Simulation summary

Formula & Space group & System & Theory & Remark & Result \\
\hline
WNbO5 & C2/c & - & HSEsol & - & ΔH_f -2.37 eV per atom \\
wurtzite-derived Zn2PN3 & - & - & evGW0 from r²SCAN & - & minimum direct band gap (evGW0) 5.55 eV \\
Fe4TmB(0001) & P6/mmm & - & RPBE & - & DFT (RPBE) adsorption energy for H* -0.75 eV; OH adsorption energy (RPBE) -1.18 eV; relative adsorption energy E_ad(H) − E_ad(OH) at the RPBE level 0.43 eV \\
ScSeBr & Pmmn & - & rev-vdW-DF2 & - & mean atomic volume 26.6 A^3/atom \\
Au2La(11-22) & P6/mmm & - & DFT (r2SCAN) & - & surface energy γ 0.87 J/m2 \\
Al2PtNi & P4/mmm & - & DFT (r2SCAN) & - & average energy of a set of vacancies 0.71 eV \\
GaZnAgSe3(001) & C222 & - & r²SCAN+rVV10 & perhaps lowered by a distortion & surface energy γ 0.53 J/m2 \\
Al4CdAs4S & R3m & - & DFT (r2SCAN) & - & ΔH_f -0.68 eV per atom \\
NpIn3 & Pm-3m & (111) surface & RPBE & - & DFT (RPBE) adsorption energy for H* 0.14 eV \\
RuZr3O & Cmcm & - & DFT (LDA) & - & elastic shear modulus 77 GPa; E 203 GPa \\
SrSi2 & Pnma & (010) surface & r²SCAN+rVV10 & - & surface energy γ 0.72 J/m2 \\
Sn2InTe3 & P-3m1 & - & r²SCAN+rVV10 & - & area fraction of {0001} facets in the Wulff shape 1 % \\
Sn2HfO6 & Pnnm & - & DFT (r2SCAN) & - & mean atomic volume 12.3 A^3/atom \\
TbMn2Ge2 & I4/mmm & - & DFT (r2SCAN) & - & ρ 7.59 g/cc; ΔE vs. competing phases -51 meV/atom; N(E_F) 0.48 per eV per atom \\
Hg2Ag5Mg & Pbam & - & DFT (r2SCAN) & - & calculated VBM–CBM gap 0.00 eV \\
BaMgBO3F & P-6 & - & hybrid DFT (HSE06) & - & mean atomic volume 13.5 A^3/atom \\